Computed values

| compound | system | method | remark | log k upper limit (base 10, k in s⁻¹) at 300 °C and 100 Pa N₂ |
|---|---|---|---|---|
| the gas-phase reaction Al(CH2CHCH2)(CH3)2 → Al(CH3)2 + CH2CHCH2 | - | a collision-limit estimate on CCSD(T)//PBE0-D3(BJ) with Lindemann falloff | not checked against measurements; the program warned about an electronic state | -7.4 |
| the gas-phase reaction WBr4 → WBr3 + Br | - | a collision-limit estimate on CCSD(T)//PBE0-D3(BJ) with Lindemann falloff | not checked against measurements | -11.9 |
| the gas-phase reaction BH2OH → BH2O + H | - | a collision-limit estimate on r2SCAN-D4//PBE0-D3(BJ) with Lindemann falloff | not checked against measurements | -21.8 |
| gas-phase reaction CH3CH(CH3)NCHCHNH → CH3CHNCHCHNH + CH3 | - | a collision-limit estimate on PBE0-D3(BJ) with Lindemann falloff | not checked against measurements | -6.3 |
| gas-phase reaction WO2Cl2 → WO2Cl + Cl | - | a collision-limit estimate on ωB97M(2)//PBE0-D3(BJ) with Lindemann falloff | not checked against measurements | -24.3 |
| gas-phase reaction CH3CH(CH3)CH2CH(CH3)CH3 → CH3CH(CH3)CH2CHCH3 + CH3 | - | a collision-limit estimate on ωB97M(2)//PBE0-D3(BJ) with Lindemann falloff | not checked against measurements | -13.8 |
| gas-phase reaction Ru(C6H6)(chd) → Ru(C6H6) + chd | chd: 1,3-cyclohexadiene | a collision-limit estimate on r2SCAN-D4//PBE0-D3(BJ) with Lindemann falloff | not checked against measurements; the products need a change of spin | -12.4 |
| the gas-phase reaction CH3CCN(CH3)CH3 → CH3N(CH3)CCCH2 + H | - | a collision-limit estimate on CCSD(T)//PBE0-D3(BJ) with Lindemann falloff | not checked against measurements | -16.7 |
| the gas-phase reaction Al(N(CH3)2)2I → Al(N(CH3)2)(CH3N)I + CH3 | - | a collision-limit estimate on ωB97M(2)//PBE0-D3(BJ) with Lindemann falloff | not checked against measurements | -13.8 |
| the gas-phase reaction Nb((CH3)3CN)(N(CH3)2)3 → Nb((CH3)3CN)(CH3NCH2)(N(CH3)2) + HN(CH3)2 | - | transition-state theory on ωB97M(2)//PBE0-D3(BJ) with Lindemann falloff | the same calculation in ωB97M-V missed its lab check on main-group rates; the saddle lies below the separated products | -2.3 |
| gas-phase reaction CoCp(CO)2 → CoCp(CO) + CO | - | a collision-limit estimate on PBE0-D3(BJ) with Lindemann falloff | not checked against measurements; the products need a change of spin | 4.5 |
| gas-phase reaction RuCl2(CO)3 → RuCl(CO)3 + Cl | - | a collision-limit estimate on ωB97M(2)//PBE0-D3(BJ) with Lindemann falloff | not checked against measurements | -10.6 |
| gas-phase reaction cyclo[C(O)CH2CHCHCHCHCHCH] → cyclo[C(O)CH2CHCHCHCHCCH] + H | - | a collision-limit estimate on ωB97M-V//PBE0-D3(BJ) with Lindemann falloff | not checked against measurements; a species has a lower, rearranged form | -20.1 |
| the gas-phase reaction Al(N(CH3)2)2(CH3O) → Al(N(CH3)2)(CH3N)(CH3O) + CH3 | - | a collision-limit estimate on PBE0-D3(BJ) with Lindemann falloff | not checked against measurements | -12.5 |
| gas-phase reaction CH3CH2OH → CH3CHOH + H | - | a collision-limit estimate on PBE0-D3(BJ) with Lindemann falloff | not checked against measurements | -17.0 |
| gas-phase reaction CH3CCN(CH3)CH3 → CH3CCNCH3 + CH3 | - | a collision-limit estimate on ωB97M(2)//PBE0-D3(BJ) with Lindemann falloff | not checked against measurements | -6.7 |
| the gas-phase reaction Al(N(CH3)2)2Cl → Al(N(CH3)2)2 + Cl | - | a collision-limit estimate on ωB97M-V//PBE0-D3(BJ) with Lindemann falloff | not checked against measurements | -30.5 |
| gas-phase reaction AlH(CH3)I → Al(CH3)I + H | - | a collision-limit estimate on PBE0-D3(BJ) with Lindemann falloff | not checked against measurements | -13.5 |
| gas-phase reaction SiBr3I → SiBr3 + I | - | a collision-limit estimate on ωB97M(2)//PBE0-D3(BJ) with Lindemann falloff | not checked against measurements | -10.8 |
| gas-phase reaction NiI2 → NiI + I | - | a collision-limit estimate on ωB97M(2)//PBE0-D3(BJ) with Lindemann falloff | not checked against measurements; spin-orbit coupling is treated only roughly | -9.4 |
| the gas-phase reaction Hf(N(CH3)2)4 → Hf(N(CH3)2)3(CH3N) + CH3 | - | a collision-limit estimate on r2SCAN-D4//PBE0-D3(BJ) with Lindemann falloff | not checked against measurements | -8.0 |
| gas-phase reaction cyclo[CH2CH2CH2CH2CHCH] → cyclo[CH2CH2CHCH2CHCH] + H | - | a collision-limit estimate on PBE0-D3(BJ) with Lindemann falloff | not checked against measurements | -18.3 |
| the gas-phase reaction Pt(CH3)2(cod) → Pt(cyclo[CH2CH2CHCHCH2CHCHCH])(CH3) + CH4 | cod: 1,5-cyclooctadiene | transition-state theory on r2SCAN-D4//PBE0-D3(BJ) with Lindemann falloff | the same calculation in ωB97M-V missed its lab check on main-group rates; a bond opens before this saddle, over an unknown barrier | -6.5 |
| gas-phase reaction Cu(dmap)2 → Cu(CH3N(CH3)CH2CHO)(dmap) + CH3 | dmap: 1-dimethylamino-2-propoxide | a collision-limit estimate on r2SCAN-D4//PBE0-D3(BJ) with Lindemann falloff | not checked against measurements; a species has a lower, rearranged form | -5.8 |